Within r²SCAN, the (132) surface of ScHf8TiN12 (C2/m) (slab: large) is found to have a H adsorption energy (r2SCAN) of -0.15 eV. Within r²SCAN, the (10-10) surface of hexagonal Bi1 Pd1 (P63/mmc) (slab: large) is found to have a H adsorption energy (r2SCAN) of -0.14 eV, an energy of adsorption of CO (r²SCAN meta-GGA) of -0.89 eV and a ΔE(H*) − ΔE(CO*) computed with r2SCAN of 0.75 eV. Within r²SCAN, the (110) surface of tetragonal Nb5 Se4 (I4/m) (slab: large) is found to have a H adsorption energy (r2SCAN) of 0.16 eV. The (20-1) surface of V19Te16 (Pm) (slab: large) was studied in r²SCAN, where its H adsorption energy (r2SCAN) equals -0.94 eV.